Computed values

Calculations on the reaction of H2O2 with Al(OH)2(H2O)–OAl(OH)2(H2O) (model compound for Al2O3) in water that cleaves the Al–O linkage but not the reagent's O–O bond (3 further explicit waters, etchant at 1 mol/L, a path on which the metal first binds the new group) with ωB97M-V/C-PCM//B3LYP-D4 (remark: this method missed its lab check; includes the metal's uptake of water; the metal may hold too few waters; forms with a further bridge, which can be much lower, were left out) yield a ΔG of the product complex vs. separated reactants (25 °C) of 3.5 kJ mol⁻¹. Calculations on the reaction C4H7O2* + H* → nPrCOOH at a full inhibitor layer of butanoic acid (bound by nPrCOOH + NH2* → C4H7O2* + NH3; 4.3 per nm²) on a-Si3N4 surface bearing 4.3 NH2 groups and 4.3 NH groups per nm² (1.16 nm² cell) with transition-state theory on r2SCAN+rVV10 (remark: this method missed its lab check on layers' densities and losses; a higher saddle may lie on the way; its edge-sharing tetrahedra may be unusually reactive; one patch of a glass that a learned potential made; the slab has a lower form; with estimated vibrations) yield a base-10 logarithm of the forward frequency factor in s⁻¹ at 250 °C of 13.2 and a 250 °C rate constant in the forward direction, as log10(k/s⁻¹) of -12.5. With harmonic transition-state theory on RPBE//rev-vdW-DF2, we obtain for *RhH(PF3)4 + *H → *Rh(PF3)4 + *H2 on the mixed Al/Rh-terminated RhAl(110) surface (remark: the barrier may be too low, as DFT didn't follow the whole path) a 200 °C forward rate constant per site at unit coverages, log10(k/s⁻¹) of 4.8, a 300 °C forward rate constant per site at unit coverages, log10(k/s⁻¹) of 6.4, a 400 °C forward rate constant per site at unit coverages, log10(k/s⁻¹) of 7.5 and a log10 k_b (s⁻¹ per site, unit coverages) at 300 °C of 9.8. Calculations on the band of the bend of OH bonded to Si (mixed with the motion of the slab's own bonds; Si-O stretch of OH bonded to Si; the higher in wavenumber of 2 such; 3 modes per cell) at the reacting site before the step O-H* + HfBr4 → O-HfBr3* + HBr on α-cristobalite SiO2(101) surface with 4.9 single silanol groups per nm² (1.6 nm² cell) with r2SCAN+rVV10 (remark: such values missed their lab check in r2SCAN+rVV10) yield a harmonic vibrational frequency of the band's lowest mode of 957 cm⁻¹ and a highest harmonic frequency in the band of 982 cm⁻¹.